Calculated properties

PuIr3B2 in P6/mmm, +1.6% biaxial strain in the (0001) plane / GGA-PBEsol / ε⊥ (normal to the (0001) plane) -1.161 %
Pd2Sn3 in P6_3/mmc / SevenNet-l3i5 (machine-learned potential) / G_Hill 14.42 GPa / isotropic Young's modulus in the Voigt–Reuss–Hill (VRH) scheme 40.74 GPa / elastic stiffness c11 91.85 GPa / elastic stiffness c12 69.13 GPa / elastic stiffness c13 66.90 GPa / elastic stiffness c33 113.6 GPa
Mn2CrGeS6 in R3, +4.5% uniaxial strain along [0001], other dimensions held / HISS / computed bandgap energy 0.00 eV
CaUSi4 in Pmma / GGA-PBEsol (remark: not the ground state) / volume per atom 18.2 Å³/atom